Simulation summary

a-ZrO₂/crystalline HfTaC₂ interface, interfacial oxygen 4.5 nm⁻² / r2SCAN (remark: a learned potential made the glass) / vacuum work function of the separated metal slab: 5.001 eV
a-HfO₂/BiZn interface / r2SCAN (remark: a learned potential made the glass) / vacuum work function of the separated metal slab: 4.146 eV / rigid work of separation: 0.454 J m⁻²
crystalline HfC on amorphous ZrO2 with 4.5 O/nm² between them / r2SCAN (remark: a learned potential made the glass) / vacuum work function of the separated metal slab: 5.051 eV
a-ZrO₂/crystalline silver interface, interfacial oxygen 2 nm⁻² / r2SCAN (remark: a learned potential made the glass) / vacuum work function of the separated metal slab: 5.559 eV / rigid work of separation: 1.724 J m⁻²